Computed values

[a mean-field microkinetic model on r2SCAN+rVV10//rev-vdW-DF2 (worse than guessing on published processes)] thermal ALD of NiSi on Ni/Si-terminated NiSi(111) from Ni(Me-amd)2, then Si2Cl6, then H2, doses: 10 Pa for 2 s then 100 Pa for 10 s then 100 Pa for 10 s, with 5 s purges, Me-amd: N,N'-dimethylacetamidinate (remark: this model missed its lab check; growth from the precursor alone may be false; the precursor already loosens a ligand as it lands; the model has no sink for the precursor's carbon, so any that stays limits growth; unlimited, CVD-like growth from an endless supply of gas, off the film's composition, with solid C favoured): net Ni atom uptake per ALD cycle at 200 °C = 3.7 atoms/nm², net Si atom uptake per ALD cycle at 200 °C = 0.015 atoms/nm², net Ni atom uptake per ALD cycle at 300 °C = 100 atoms/nm², net Si atom uptake per ALD cycle at 300 °C = 0.00 atoms/nm², net Ni atom uptake per ALD cycle at 400 °C = 3100 atoms/nm², net Si atom uptake per ALD cycle at 400 °C = 0.00 atoms/nm²
[a mean-field microkinetic model on optB88-vdW//rev-vdW-DF2 (worse than guessing on published processes)] thermal ALD of NiSi2 on Si-terminated NiSi2(111) from Ni(PF3)4, then SiH3Cl, doses: 10 Pa for 2 s then 100 Pa for 10 s, with 5 s purges (remark: this model missed its lab check; no growth of NiSi2; that may be false, as this functional puts deposition too far uphill): net Ni atom uptake per ALD cycle at 400 °C = 0.00 atoms/nm², net Si atom uptake per ALD cycle at 400 °C = 0.00 atoms/nm²
[a mean-field microkinetic model on rev-vdW-DF2 (worse than guessing on published processes)] thermally activated atomic layer deposition of Ni2Si via a Ni(CH2CHCH2)2–SiH3Cl pulse sequence on (100)-oriented, nickel-terminated δ-Ni2Si (unit cell with b < a < c), doses: 10 Pa for 2 s then 100 Pa for 10 s, with 5 s purges (remark: this model missed its lab check; growth from the precursor alone may be false; the precursor already loosens a ligand as it lands; the model has no sink for the precursor's carbon, so any that stays limits growth; saturation is unsure, as dense layers rebuild the surface; unlimited, CVD-like growth from an endless supply of gas, off the film's composition, with solid C favoured): net Ni atom uptake per ALD cycle at 200 °C = 5.9 atoms/nm², net Si atom uptake per ALD cycle at 200 °C = 5.9 atoms/nm², net Ni atom uptake per ALD cycle at 400 °C = 95000 atoms/nm², net Si atom uptake per ALD cycle at 400 °C = 190000 atoms/nm²